First-principles data

Ge<sub>2</sub>Sn [I4/mmm]
functional: r²SCAN
remark: doubtful
Fermi velocity averaged over the Fermi surface: 12.31 10⁵ m/s